Simulation summary

According to r2SCAN, the intermetallic Sc₂PtSn (010) surface [P2₁/m] (4.4 Å film) has an E_surf of 1.31 J m-2.
According to PBEsol, a neutral vacant Ca site (VCa) (next to 11 Au and 5 Sn) in intermetallic Ca₃Au₈Sn₃ [P-1] (28-atom cell) has a DOS near E_F (about ±0.4 eV) of 0.394 states/eV per atom.